Computed values

HSE06 hybrid DFT predicts that Cs2BaPb2Te4 (space group C2/m) has an average of the 5 shortest interatomic distances from the Pb site of 3.250 angstrom.